First-principles data

1. bare β-Ga2O3(010), ligand transfer O* + MoF6 → O-MoF5* + F*, which hands F to a top Ga atom (originally bonded to 3 O), 1.37 nm² cell: HSE06-D3(BJ)//r2SCAN+rVV10 (remark: not checked against measurements; the surface is metastable, as it has a lower form) ΔE from the separated reactants to the product -2.47 eV